According to ωB97M-V/SMD//B3LYP-D4, the cleavage of the Si–N bond of the silicon nitride cluster model Si(OH)3-NHSiH3 by HF in aqueous solution (6 additional explicit H₂O, etchant at 1 mol L⁻¹, associative reaction path) (remark: this method missed its lab check) has a free energy of the pre-reaction complex with respect to the isolated reactants at 25 °C of 19.0 kJ mol⁻¹, a ΔG_TS1 relative to the sum of the isolated reactants (Si–F bond making, T = 25 °C) of 45.4 kJ mol⁻¹, a free energy of the adduct intermediate relative to the isolated reactants at 25 °C of -12.9 kJ mol⁻¹, a ΔG_TS2 relative to the free reactants (Si-N breaking, T = 25 °C) of -7.7 kJ mol⁻¹ and a free energy of the product complex with respect to the isolated reactants at 25 °C of -31.8 kJ mol⁻¹.